First-principles data

| compound | space group | system | functional | remark | surface formation energy [J/m²] | expt. |
|---|---|---|---|---|---|---|
| orthorhombic TaTiSi₂ | #26 | (010)-oriented surface, 14.9 Å film | GGA-PBE | doubtful: it includes the strain energy of another functional's geometry | 2.42 | - |
| Cu3Au-type Pd₃Sn | - | (111)-oriented surface, 9.2 Å film | r2SCAN meta-GGA | - | 1.28 | - |
| monoclinic Li₂CrO₃ | #9 | (010)-oriented surface, 12.7 Å film | DFT-LDA | doubtful: it includes the strain energy of another functional's geometry | 1.52 | - |
| orthorhombic CoWP | #62 | (001)-oriented surface, 10.0 Å film | revPBE | doubtful: it includes the strain energy of another functional's geometry | 2.37 | - |
| SrSi2 | P4332 | (001) surface, 9.7 Å film | PET-OMAD-S (machine-learned potential) | - | 0.81 | - |
| trigonal GaAlAsSb | #156 | (112̄0)-oriented surface, 6.3 Å film | PET-MAD-S 1.6 (machine-learned potential) | - | 0.56 | - |
| NaFeF3 | Cmcm | (110) surface, 6.0 Å film | PET-OMat-S (machine-learned potential) | - | 0.47 | - |
| Au | Im-3m | (110) surface, 11.5 Å film | PET-OMat-S (machine-learned potential) | - | 0.77 | Au (Fm-3m): mean surface energy 1.41 J/m² (near melting point) |
| IrPtGeSi | Pmn21 | (100) surface, 7.2 Å film | GGA-PBEsol | - | 1.93 | - |
| Ga2NP | R3m | (11-20) surface, 3.5 Å film | GGA-PBEsol | - | 0.48 | - |
| monoclinic Sc₄AlN₅ | #12 | (100)-oriented surface, 9.0 Å film | optB86b-vdW | doubtful: it includes the strain energy of another functional's geometry | 3.80 | - |
| tetragonal TiCoNiSi₂ | #119 | (100)-oriented surface, 3.6 Å film | DFT-LDA | doubtful: it includes the strain energy of another functional's geometry | 2.46 | - |